First-principles data

At the DD-RSH-CAM level, a ruthenium dopant on a gallium site in luzonite Ga0.75Al0.25As (space group P-43m) (alloy with ordered site occupancies) shows a spectral width of the emission at room temperature (h⁺ capture, initial q = -1) of 0.26 eV.

According to hybrid DFT (HSE06), Mo on Zr's site in monoclinic ZrO2 (space group P21/c) has a spectral width of the emission at room temperature (h⁺ capture, initial q = 0) of 0.68 eV.

At the hybrid DFT (HSE06) level, a palladium dopant on a scandium site in C-type Sc2O3 (substitutional site 8a, coordination number 6 with O ligands, mean bond length at the site 2.12 Å) shows an emission FWHM at room temperature for electron capture in charge state 0 of 0.80 eV.

At the DD-RSH-CAM level, a gold dopant on an aluminum site in zinc-blende AlSb (remark: may be too deep) shows an emission FWHM at room temperature for electron capture in charge state -1 of 0.21 eV.

According to DD-RSH-CAM, a tantalum dopant on a zinc site in ordered Mg0.125Zn0.875Se (space group F-43m) (ordered compound, not a random alloy, Wyckoff site 4b, 4 × Se at d_avg = 2.47 Å) has an emission FWHM at room temperature for electron capture in charge state +2 of 0.31 eV.

According to hybrid DFT (HSE06), a chromium dopant on an aluminum site in ordered Ga0.875Al0.125As (space group F-43m) (alloy with ordered site occupancies) (remark: this method missed its lab check on levels) has an emission FWHM at room temperature for electron capture in charge state 0 of 0.20 eV.